Simulation summary

Cu4Ni3 (I4/mmm) was studied in SCAN (remark: doubtful: it includes the strain energy of another functional's geometry), where its heat of formation equals 0.04 eV per atom.